First-principles data

Crystal	Symmetry	Theory	Mean bond length at the Si site for 5-fold coordination [angstrom]	Mean bond length at the Ge site for 5-fold coordination [angstrom]
K2Ag2SiGeO6	C2	PBEsol	1.763	1.867